[r²SCAN + spin-orbit coupling] MgMn3Ru3P4 (magnesium manganese ruthenium phosphide) [P-6m2, hexagonal]: magnetocrystalline anisotropy constant = -0.95 MJ/m³, magnetocrystalline anisotropy (MCA) = -0.29 meV per magnetic atom